According to r2SCAN+rVV10, the reaction Si-C + H2 → Si-H + H-C of one molecule with one Si-C bond in hydrogenated amorphous silicon carbonitride (a-SiCN:H, 39 at.% H, Si36N22C28H54 cell) (at one 1.92 Å bond picked as typical, with the attacked Si bonded to 2 N and 2 C, and the leaving C to 4 Si at angles of 98°, 106° and 108° to the bond, with the molecule beside it, before it reacts) (remark: the glass is a bond-switching model) has a distance from the attacked Si to the leaving C of 1.92 Å, a distance from the attacked Si to the molecule's attacking H of 5.80 Å, a distance from the molecule's attacking H to the transferred H of 0.75 Å and a distance from the leaving C to the transferred H of 6.71 Å. At the r2SCAN+rVV10//rev-vdW-DF2 level, the surface step Co(CH2CHCH2)* + O* → Co(CH2CHCH)* + OH* on the (0001) face of cobalt (remark: the same calculation in rev-vdW-DF2 missed its lab check) shows an activation barrier from the separately adsorbed reactants of 0.99 eV. According to PBEsol (partly with r2SCAN force constants) + T-matrix and Boltzmann transport, a Fe interstitial (Fe(i)) in 3C-SiC (charge q = 0, 2S = 2, n_def = 1×10²⁰ cm⁻³) (remark: the same calculation in r2SCAN missed its lab check; leaves out scattering by the defect's spin or reorientation; may not be converged in the phonon mesh; from a small supercell, whose images affect the defect strongly; the force constants are rough) has a lattice thermal conductivity at 200 K of 278 W/(m K), a lattice thermal conductivity at 400 K of 149 W/(m K) and a lattice thermal conductivity at 600 K of 107 W/(m K). At the ωB97M-V//ωB97X-D3(BJ) level, the gas-phase ion-pair formation e⁻ + SnMe2Br → SnMe2⁺ + Br⁻ + e⁻ (remark: not checked against measurements) shows a thermochemical threshold energy at 0 K of 6.81 eV.